Simulation summary

molybdenite (MoS2) (P63/mmc), Al(i) / HSE06 (remark: a lower state may be missing; this method missed its lab check on levels) / emission peak if radiative (electron capture at charge +2): 0.89 eV
GaAl7N8 (Cm), Au(Al), an ordered alloy, on the 2a site with 4 N neighbours at a mean 1.90 Å / r2SCAN with HSE06 band edges (remark: such peaks were too low in GaN) / emission peak if radiative (hole capture at charge -2): 2.36 eV
normal spinel MgAl2O4, Si(O) / r2SCAN with HSE06 band edges (remark: an unsure finite-size correction; such peaks were too low in GaN) / emission peak if radiative (hole capture at charge +3): 2.00 eV